Calculated properties

Q: What does DFT (PBEsol) give for the band of the antisymmetric deformation of SiH3 bonded to Si (mixed with the antisymmetric deformation of SiH3 bonded to Ge; 2 modes per cell) at the reacting site after the step Si2H6(g) → SiH3* + SiH3* (at the two atoms of one dimer (bare Si and bare Ge)) on otherwise H-passivated Si(001)-(2×1) surface (2.4 nm² cell) (remark: not checked against measurements; the product may have lower forms; rough, from few k-points)?
A: The IIR per cell (in-plane, x + y) is 170 km/mol.

Task: estimate the DFT (PBEsol) result for the band of the Si-O stretch of OH bonded to Si (mixed with the motion of the slab's own bonds; the lower in wavenumber of 2 such; one mode per cell) at the reacting site before the step O-H* + Si(nPr)Cl3 → O-Si(nPr)Cl2* + HCl on amorphous SiO2 with 4.1 OH per nm² (1.5 nm² cell) (remark: not checked against measurements; one small patch, and a learned potential made the glass; less sure, as it couples to atoms that were held).
Answer: IR intensity per cell from the dynamic dipole normal to the surface 6.9 km/mol